First-principles data

HSE06 run on monoclinic HfO2, carbon interstitial, charge +3, spin 1/2, about C1 symmetry, nucleus: C with 3 O at 1.35 to 1.39 Å and 3 Hf at 2.62 to 2.74 Å, part of the defect and with the most spin (remark: this charge is never the stable one) finished: A(¹³C) principal value (smallest in magnitude) = 400 MHz, ¹³C hyperfine principal value A_2 (intermediate in magnitude) = 401 MHz, principal ¹³C hyperfine coupling constant of largest magnitude = 590 MHz, core spin-polarisation contribution to the ¹³C Fermi contact term = -62.0 MHz
ωB97M-V//ωB97X-D3(BJ) run on dissociative electron attachment to gas-phase SnF(NH2)3 yielding F⁻ and Sn(NH2)3 (remark: not checked against measurements) finished: thermochemical threshold at 0 K = 1.70 eV